Computed values

Within HISS, F on O's site in amorphous InGaZnO4 of low density (5.24 g/cm³) (at an O site originally bonded to Ga at 1.86 Å, Ga at 1.90 Å, Zn at 2.03 Å, Zn at 2.27 Å) (remark: a learned potential made the glass; not checked against measurements; one site in one model; the ion has left its site, so it's more like an interstitial near a neutral vacancy) is found to have a (+1/-1) transition level below the conduction band of -0.16 eV.